the gas-phase dissociative electron attachment e⁻ + Al(vinyl)Cl2 → AlCl2 + C2H3⁻
functional: B2GP-PLYP-D3(BJ)//ωB97X-D3(BJ)
remark: not checked against measurements
thermochemical threshold Eth(0 K): 3.32 eV

polar orthorhombic (Pca21) HfO2 with Se on 6.25% of the anion sites, stress-free, Hf32O60Se4 cell, uniform polarization reversal through the tetragonal structure
functional: DFT-r2SCAN
remark: not checked against measurements; the tetragonal structure is no minimum here, so the path may pass by others
barrier height for polarization switching: 108.1 meV per formula unit
end-point energy difference of the switching path (final minus initial) at fixed dopant arrangement: 0.0 meV per formula unit
Psp (half the switching charge along c): 65.4 μC/cm2

two-atom system of uncharged Br and Lu in free space, lowest electronic state found, spin-unrestricted
functional: scalar-relativistic r²SCAN
number of spin-up minus spin-down electrons with the atoms 0.35 Å apart: 0.00
number of spin-up minus spin-down electrons with the atoms 0.4 Å apart: 0.00
number of spin-up minus spin-down electrons with the atoms 0.45 Å apart: 0.00
number of spin-up minus spin-down electrons with the atoms 0.5 Å apart: 0.00
number of spin-up minus spin-down electrons with the atoms 0.6 Å apart: 0.00
number of spin-up minus spin-down electrons with the atoms 0.7 Å apart: 0.00

two-atom system of uncharged B and P in free space, lowest electronic state found, spin-unrestricted
functional: scalar-relativistic r²SCAN
number of spin-up minus spin-down electrons with the atoms 0.8 Å apart: 0.00
number of spin-up minus spin-down electrons with the atoms 0.9 Å apart: 0.00
number of spin-up minus spin-down electrons with the atoms 1 Å apart: 0.00
number of spin-up minus spin-down electrons with the atoms 1.1 Å apart: 0.00
number of spin-up minus spin-down electrons with the atoms 1.2 Å apart: 0.00
number of spin-up minus spin-down electrons with the atoms 1.3 Å apart: 0.00

bare (100) face of TiN, MoF6 adsorbed on a full inhibitor layer of butanethiol (bound by BuSH → C4H9S* + ½ H2; 5.6 per nm²), less one molecule per cell,, 1.78 nm² cell, gas at 10 Pa
functional: transition-state theory on optB88-vdW//r²SCAN+rVV10
remark: not checked against measurements; it binds more strongly between the inhibitors; the adsorbed precursor is ionized, so this holds only at about one per cell; the reference layer relaxed to a lower form; with estimated vibrations
log10(θ) at adsorption-desorption equilibrium for the intact molecule, 400 °C, reactions ignored: -3.9

NH2 adsorbed on H-terminated Ge(100)-(2×1) with one H per dimer atom, coverage 0.78 per nm², intact
functional: ωB97M-V//r²SCAN+rVV10
remark: not checked against measurements; at best metastable, as a reacted form is lower in r2SCAN+rVV10; a bond of the surface opens
ΔE_ads (negative means binding): -1.42 eV

In-Ga-Zn oxide (amorphous, 1:4:1 metal atomic ratio), Ga atom (bonded to 4 O; to 5 O without the defect; 3.41 Å from the defect) at an O vacancy holding one H (charge +1; as H on metal; the missing O was bonded to 1 In and 2 Ga; nearest metals Ga at 1.7 Å, Ga at 1.9 Å, In at 2.2 Å, Ga at 3.4 Å and In at 3.4 Å)
functional: DFT-r2SCAN
remark: not checked against measurements; a learned potential made the glass; without the cell's charged background, about 0.2 eV higher per unit of positive charge; with the core hole its sign may differ
initial-state Ga 1s binding energy relative to the average for gallium in the defect-free film: -0.17 eV
initial-state Ga 1s core-level shift (CLS) from the same atom's binding energy in the pristine structure: 0.31 eV

gaseous SbF3, name: antimony trifluoride
functional: ωB97M-V//ωB97X-D3(BJ)
F 2p character of the orbital vacated on vertical ionization: 46 %
Sb 5s character of the orbital vacated on vertical ionization: 32 %
Sb 5p character of the orbital vacated on vertical ionization: 20 %
RMS radius of the orbital vacated by vertical ionization: 1.7 angstrom

one titanium atom on free-standing graphene with a double vacancy whose 4 edge atoms are replaced by nitrogen
functional: r²SCAN+rVV10
remark: not checked against measurements; leaving the opening costs more
through-plane migration barrier across the sheet from the landing site: 0.35 eV

ZrO2 [Pca21], Pt on Zr's site
functional: r²SCAN with HSE06 band edges
remark: the carriers may be the host's own; a charge may not be stable
highest stable charge state: 2 e

V_O + NH complex near the a-HfO2/a-InGaZn4O7 interface, 0.2 Å into the amorphous HfO2 from interface 1
functional: DFT-HSE06
remark: one site in one model; one charge is only metastable; the glass itself may hold the carrier; the passivant doesn't stay bonded at the defect; includes a wider rearrangement of the stack; this method missed its lab check
ε(+2/+1) − E_VBM, a-InGaZn4O7: 2.88 eV

the reaction MoI2* → MoI* + I* on Mo(111)
functional: harmonic transition-state theory on r²SCAN+rVV10//rev-vdW-DF2
remark: the same calculation in rev-vdW-DF2 missed its lab check on barriers
log10 of the forward rate coefficient in s⁻¹ at 200 °C: 7.6
log10 of the forward rate coefficient in s⁻¹ at 300 °C: 8.4
log10 of the forward rate coefficient in s⁻¹ at 400 °C: 8.9
log10 kb (s⁻¹ per site, unit coverages) at 300 °C: 8.1

Ti(NEtMe)4 adsorbed on bare C54-TiSi2(001), coverage 0.64 per nm², intact
functional: rev-vdW-DF2
remark: partly dissociated, with a bond stretched by over 18%; the thin slab distorts; the surface is metastable, as it has a lower form; at best metastable, as a reacted form is lower in r2SCAN+rVV10; a bond of the surface opens
minimum N-Ti distance between adsorbate N and surface Ti: 2.09 angstrom

reaction Ni(EtCp)* → Ni* + (EtCp)* on Al/Ni-terminated NiAl(110)
functional: harmonic transition-state theory on rev-vdW-DF2
remark: this method missed its lab check on barriers
log10 of the forward rate coefficient in s⁻¹ at 200 °C: -5.3
log10 of the forward rate coefficient in s⁻¹ at 300 °C: -2.1
log10 of the forward rate coefficient in s⁻¹ at 400 °C: 0.2
log10 kb (s⁻¹ per site, unit coverages) at 300 °C: 10.4

gas-phase reaction GeH2Me2 → GeHMe2 + H
functional: r²SCAN-D4//PBE0-D3(BJ)
reaction enthalpy for bond cleavage at 298 K: 345.4 kJ mol⁻¹

single rhodium adatom supported on monolayer PtSe2 in the 1T phase, unreacted with the surface
functional: DFT-PBEsol
remark: the same calculation in r2SCAN+rVV10 missed its lab check
adsorption energy relative to the isolated gas-phase atom (positive = exothermic): 3.86 eV